Y7ScO12 (Pm) was studied in r²SCAN (remark: doubtful: the cell and its end members may not have kept one structure), where its energy of mixing ΔE_mix (reference states: Sc2O3 and Y2O3, both in space group Pnma) equals 26.52 meV per atom.
Within DFT-LDA, YScO3 (Pmn21) (remark: doubtful: it includes the strain energy of another functional's geometry) is found to have an energy of mixing ΔE_mix (reference states: Sc2O3 and Y2O3, both in space group Pnma) of 35.71 meV per atom.